First-principles data

ZB GaAs, Ga vacancy defect, charge 0, spin 3/2, about C3v symmetry, nucleus: As with 4 Ga at 2.45 to 2.47 Å, 6.9 Å from the atom with the most spin, mean of 6 alike; HSE06 (remark: the isotropic part lacks core polarization; in a test radical the isotropic part was over 25% off the all-electron value); principal HFCC A(⁷⁵As), smallest in magnitude -0.80 MHz; ⁷⁵As hyperfine principal component A2 (ordered by magnitude) -1.10 MHz; arsenic-75 hyperfine tensor eigenvalue with the largest absolute value 17.0 MHz
α-quartz SiO2 (space group P3221), As on Si's site next to interstitial F, charge -1, spin 1/2, about C1 symmetry, nucleus: As with 4 O at 1.77 to 1.86 Å and 1 F at 1.84 Å, part of the defect and with the most spin; HSE06 (remark: this charge is never the stable one; the isotropic part lacks core polarization; in a test radical the isotropic part was over 25% off the all-electron value); principal HFCC A(⁷⁵As), smallest in magnitude 4738 MHz; ⁷⁵As hyperfine principal component A2 (ordered by magnitude) 4745 MHz; arsenic-75 hyperfine tensor eigenvalue with the largest absolute value 5034 MHz
4H-SiC (space group #186), C interstitial paired with Si-site As, 4H polytype, charge 0, spin 1/2, on the hexagonal site of Si, about Cs symmetry, nucleus: As with 4 C at 1.77 to 1.93 Å, part of the defect, 1.77 Å from the atom with the most spin; HSE06 (remark: the isotropic part lacks core polarization; in a test radical the isotropic part was over 25% off the all-electron value); principal HFCC A(⁷⁵As), smallest in magnitude -58.6 MHz; ⁷⁵As hyperfine principal component A2 (ordered by magnitude) -60.4 MHz; arsenic-75 hyperfine tensor eigenvalue with the largest absolute value -74.3 MHz
diamond cubic Si (space group Fd-3m), As on Si's site next to interstitial N, charge +1, spin 1/2, about C1 symmetry, nucleus: As with 4 Si at 2.40 to 2.42 Å, part of the defect, 4.57 Å from the atom with the most spin; HSE06 (remark: this charge is never the stable one; rough, as it's sensitive to the k-mesh; the isotropic part lacks core polarization; in a test radical the isotropic part was over 25% off the all-electron value); principal HFCC A(⁷⁵As), smallest in magnitude 1.45 MHz; ⁷⁵As hyperfine principal component A2 (ordered by magnitude) 1.54 MHz; arsenic-75 hyperfine tensor eigenvalue with the largest absolute value 7.26 MHz
beta-Ga2O3, O-site As, charge +2, spin 1/2, on the O site with 3 Ga at a mean 1.91 Å, about C1 symmetry, nucleus: As with 1 O at 1.83 Å and 2 Ga at 2.31 to 2.48 Å, part of the defect and with the most spin; HSE06 (remark: this charge is never the stable one; the isotropic part lacks core polarization; in a test radical the isotropic part was over 25% off the all-electron value); principal HFCC A(⁷⁵As), smallest in magnitude -175 MHz; ⁷⁵As hyperfine principal component A2 (ordered by magnitude) -186 MHz; arsenic-75 hyperfine tensor eigenvalue with the largest absolute value 539 MHz